Simulation summary

## rhombohedral perovskite LaCuO3, point defect Bi_Cu, 1 in 8
DFT (PBEsol) results
remark: doubtful
substitution energy E_sub: -0.19 eV

## Ca2Zn4AlGe3 (No. 115), point defect Ni_Zn (site 3 of 3), 1 in 16
MACE-MPA-0 (machine-learned potential) results
substitution energy E_sub: -0.81 eV

## PtCu2Zn3 (P-3m1), Hg substituting for Zn (next to 7 Cu, 1 Pt and 6 Zn), 1 in 18
DFT (r2SCAN) results
substitution energy E_sub: 0.87 eV

## Ga5AlN4As2 (No. 8), point defect P_N (site 2 of 4), 1 in 12
hybrid DFT (HSE06) results
remark: doubtful: it includes the strain energy of another functional's geometry
substitution energy E_sub: -0.43 eV

## La2CoZnBi (P4/mmm), Au substituting for Zn, 1 in 6
DFT (PBEsol) results
substitution energy E_sub: 0.10 eV

## TiCoPdGa (No. 216), point defect Hg_Ga, 1 in 8
r2SCAN-L results
remark: doubtful: it includes the strain energy of another functional's geometry
substitution energy E_sub: 1.55 eV

## Si5C (No. 115), point defect S_C, 1 in 8
PET-MAD-S 1.6 (machine-learned potential) results
substitution energy E_sub: -0.55 eV

## Cu3Sn (No. 194), point defect Ge_Cu, 1 in 18
DFT (PBEsol) results
remark: doubtful
substitution energy E_sub: 0.90 eV